{"formula": "bond-breaking step HCOOH* → CHOH* + O* on bromine-precovered molybdenum (110), 5.3 Br nm⁻²", "case": "periodic surface cell of 1.12 square nanometres", "xc": "r²SCAN+rVV10//rev-vdW-DF2", "remark": "not checked against measurements; the layer rearranges into a higher form than its reference, and a lower one may exist; an adsorbed state may be short-lived", "ΔrE for separately adsorbed species [eV]": -0.92}
{"formula": "the reaction Al(N(CH3)2)2(Cp)* → Al(N(CH3)2)2* + (Cp)* on Al/Co-terminated CoAl(110)", "xc": "r²SCAN+rVV10//rev-vdW-DF2", "remark": "this method puts whole depositions too far uphill; the program warned about an electronic state; the slab's lower magnetic state isn't used", "ΔrE for separately adsorbed species [eV]": 0.24}
{"formula": "amorphous Ga2O3", "case": "Ga atom (neighbours O at 1.87, 1.90, 1.93, 1.96 and 1.99 Å; nearest metal Ga at 2.90 Å; 4.67 Å from the defect) at an O vacancy holding one H (charge 0; as H on metal; the missing O was bonded to 3 Ga; nearest metals Ga at 1.7 Å, Ga at 1.9 Å, Ga at 2.5 Å, Ga at 3.3 Å and Ga at 3.3 Å)", "xc": "HSE06 on r²SCAN geometries", "remark": "a learned potential made the glass; this form is never the stable one in HSE06", "s-like net spin within the atom's PAW radius [electrons]": 0.005, "p-orbital spin population in the atom's PAW sphere [electrons]": 0.004, "nd↑ − nd↓ in the atom's PAW sphere [electrons]": 0.001}
{"formula": "orthorhombic Si2 Ti1", "sg": "Fddd, no. 70", "case": "isolated [001] nanowire with a diameter of 0.79 nm, made, a < b < c setting, 30 atoms per wire unit cell, composition Ti10Si20, T = 300 K, transport along the wire axis", "xc": "DFT-r2SCAN", "remark": "not checked against measurements; partly reconstructed from the ideal cut", "ballistic electrical conductance for a chemical potential shift of -0.2 eV [G₀]": 1.68, "ballistic electrical conductance for a chemical potential shift of -0.1 eV [G₀]": 1.07, "ballistic electrical conductance for a chemical potential shift of +0.1 eV [G₀]": 0.866, "ballistic electrical conductance for a chemical potential shift of +0.2 eV [G₀]": 1.24}